compound  symmetry  system  measured  functional  remark  workfunction [eV]
monoclinic RuIr₅  C2/m, no. 12  (100) surface plane, thickness t = 6.6 Å  -  DFT (LDA)  -  5.61
tellurium-I  -  (10-11) surface plane, thickness t = 14.8 Å  Te (A8, P3121): work function 4.73 eV (thermionic)  DFT (PBEsol)  -  4.61
C14 SrMg2  P63/mmc  (10-10) surface, 16.7 Å film  -  DFT (PBEsol)  -  2.85
orthorhombic TiVSi₄  F222, no. 22  (110) surface plane, thickness t = 6.0 Å  -  AM05  -  4.01
hexagonal TiWN₂  P-6m2, no. 187  (11-20) surface plane, thickness t = 5.7 Å  -  DFT (PBE)  -  4.19
rhombohedral Ti₂CN  R-3m, no. 166  (11-20) surface plane, thickness t = 4.5 Å  -  DFT (r2SCAN)  -  3.81
ditantalum carbide (Ta₂C)  -  film, in (10-10) orientation,, ≈8 Å thick, Ta → V substitution at the outermost Ta sites  -  DFT (PBE)  -  3.35
germanium(II) telluride (GeTe)  -  gallium on the germanium site in a sheet, doped with 25% gallium  -  DFT (PBEsol)  doubtful  4.29
C54 titanium digermanide  -  (010) surface plane, thickness t = 10.8 Å  -  DFT (LDA)  -  4.80
rhombohedral TiNbRu₄Al₂  R-3m, no. 166  (11-20) surface plane, thickness t = 6.4 Å  -  DFT (r2SCAN)  -  4.58
β-tin-type InSb  I-4m2  (100) surface, 11.6 Å film  InSb (zinc blende, F-43m): work function 4.77 eV  DFT (PBEsol)  -  4.38
β-zirconium monosilicide  -  (010) surface plane, thickness t = 10.0 Å  -  DFT (PBE)  -  3.22
L12 Au₃Cu  -  (111) surface plane, thickness t = 6.9 Å  -  SCAN  -  5.28
boron monophosphide (BP)  -  film, in (10-10) orientation,, ≈8 Å thick, B → In substitution at the outermost B sites  -  DFT (PBE)  -  4.20
monoclinic PdNiSi₂  P2₁/m, no. 11  (001) surface plane, thickness t = 11.7 Å  -  DFT (PBEsol)  -  4.61
orthorhombic ordered W₀.₅Mo₀.₅Si₂  Cmmm, no. 65  (100) surface plane, thickness t = 9.1 Å  -  DFT (r2SCAN)  -  4.26